At the r2SCAN+rVV10 with HSE06 band edges level, antisite S on the Mo sublattice (S_Mo) in Mo2Se3S in P3m1, trigonal (site 1a at 0 0 0, in the growth that favours it most) (remark: further charges may be stable) shows a formation energy with Fermi level at valence band top (charge +1) of 3.84 eV, a formation energy with Fermi level at valence band top (charge 0) of 3.60 eV, a formation energy with Fermi level at valence band top (charge -1) of 4.31 eV and a formation energy with Fermi level at valence band top (charge -2) of 5.60 eV.
According to r2SCAN with HSE06 band edges, In incorporated on the Cd sublattice (In_Cd) in Rb2CdSe2O6 in R-3m, rhombohedral (in the growth that favours it most) has a formation energy with Fermi level at valence band top (charge +1) of -2.49 eV, a formation energy with Fermi level at valence band top (charge 0) of 1.93 eV and a formation energy with Fermi level at valence band top (charge -1) of 5.47 eV.